| crystal | space group | theory | volume per atom [A^3/atom] |
|---|---|---|---|
| CuMn3(PO4)4 | Pm | r2SCAN+U | 11.1 |
| Ca₆NiAg₂ | P2₁/c | DFT-r2SCAN | 30.9 |
| YSc₂In₃Te₆ | C2/m | r2SCAN+rVV10 | 31.1 |
| LaAg₃ | Cmcm | DFT-r2SCAN | 22.6 |
| CaPd₂Al | Pmmn | DFT-r2SCAN | 20.0 |
| LiTl₂SnBr₅ | Cmc2₁ | r2SCAN+rVV10 | 30.8 |
| LaBi2TaO7 | Imma | DFT-r2SCAN | 15.0 |
| Ge2As2O7 | P-1 | DFT-r2SCAN | 16.1 |
| Ba₂Ag₄Sn₃Bi | P4̄m2 | DFT-r2SCAN | 27.5 |
| MoO₂Te | P1̄ | r2SCAN+U | 15.4 |
| Li₂UZr₂S₆ | C2/m | DFT-r2SCAN | 20.7 |
| TlNiSbS₃ | P2₁/m | r2SCAN+rVV10 | 25.0 |
| Bi₂MnBr₈ | C2/m | r2SCAN+U+rVV10 | 30.1 |
| Ca₂Ni₄AlSn₃ | P4̄m2 | DFT-r2SCAN | 18.9 |
| Y₄AuSe₂S | P2/m | DFT-r2SCAN | 24.0 |
| C₁₁H₁₇Br₂N₃Zn | P1̄ | r2SCAN+rVV10 | 10.0 |
| BaAg3In4 | P4/mmm | DFT-r2SCAN | 25.8 |
| ordered SrPd₂As₀.₅P₁.₅ | P4̄m2 | DFT-r2SCAN | 18.6 |
| Ni₃FeSn₂(PO₄)₆ | R3 | r2SCAN+U | 12.1 |
| CsRb₂Au₃ | P4/mmm | DFT-r2SCAN | 35.8 |
| Ca2Pd4GeP3 | P-4m2 | DFT-r2SCAN | 17.5 |
| La2CuAs3O | Pnma | DFT-r2SCAN | 21.3 |
| Na₂NiGaO₄ | P2/m | r2SCAN+U | 10.1 |
| lanthanum tungsten nitride | R3m | DFT-r2SCAN | 13.1 |